Calculations on the Rb–Xe pair (neutral atoms, isolated) (lowest electronic state found, positive if the Xe end is positive) with scalar-relativistic r2SCAN yield a net electric dipole at a pair distance of 0.3 Å of -3.41 D, a net electric dipole at a pair distance of 0.35 Å of -3.99 D, a net electric dipole at a pair distance of 0.4 Å of 1.86 D, a net electric dipole at a pair distance of 0.45 Å of 0.71 D, a net electric dipole at a pair distance of 0.5 Å of -2.03 D and a net electric dipole at a pair distance of 0.6 Å of -1.95 D.

Calculations on the Al–Ni pair (neutral atoms, isolated) (lowest electronic state found, positive if the Ni end is positive) with scalar-relativistic r2SCAN yield a net electric dipole at a pair distance of 1.1 Å of -0.79 D, a net electric dipole at a pair distance of 1.2 Å of -0.84 D, a net electric dipole at a pair distance of 1.3 Å of -0.71 D, a net electric dipole at a pair distance of 1.4 Å of -0.52 D, a net electric dipole at a pair distance of 1.5 Å of -0.32 D and a net electric dipole at a pair distance of 1.6 Å of -0.13 D.